{"compound": "BeCu2SiSe4", "space_group": "No. 38", "method": "optPBE-vdW", "average volume per atom [Å³ per atom]": 20.7}
{"compound": "hafnium titanium oxide HfTi2O", "system": "thin film exposing the (100) face, thickness t ≈ 9 Å (ordered-cell indices), Ge substitution at the outermost Ti sites", "method": "HSEsol+SOC", "vacuum work function [eV]": 4.41}
{"compound": "lanthanum indium scandium oxide La3In3Sc2O12", "space_group": "No. 146", "method": "SevenNet-l3i5 (machine-learned potential)", "E_f [eV atom⁻¹]": -2.72}
{"compound": "TlAuI6", "space_group": "C2/m", "method": "DFT-PBEsol", "directionally averaged hole effective mass (harmonic mean) [m₀]": 0.841, "Voigt–Reuss–Hill shear modulus [GPa]": 5.79, "E_VRH [GPa]": 14.83, "Voigt-Reuss-Hill Poisson ratio ν_VRH": 0.280, "polycrystalline longitudinal elastic wave velocity vl [km/s]": 1.735}
{"compound": "ZrTi5", "space_group": "P-62m", "method": "PET-OMAD-S (machine-learned potential)", "E_f [eV atom⁻¹]": 0.02}
{"compound": "Hf3Ti3Ge2Si", "space_group": "P31m", "system": "neutral Hf-on-Ti antisite, 27-atom cell", "method": "DFT (r2SCAN)", "density of states within about 0.4 eV of the Fermi energy [states/eV per atom]": 0.550}
{"compound": "cesium beryllium iodide CsBe2I5", "space_group": "No. 5", "system": "neutral Va_Cs center, 32 atoms per supercell", "method": "DFT (r2SCAN)", "calculated widest DOS gap near the Fermi level EF [eV]": 4.453, "calculated gap between the highest occupied and lowest unoccupied levels [eV]": 0.000}
{"compound": "Y3NiAlS7", "space_group": "P63", "system": "Cl substituting for S (site 3 of 3), 1 in 14", "method": "DFT (r2SCAN)", "remark": "doubtful: two programs disagree under PBEsol", "M_tot per cell [μ_B]": 3, "largest atomic spin magnetic moment [μ_B]": 1.131}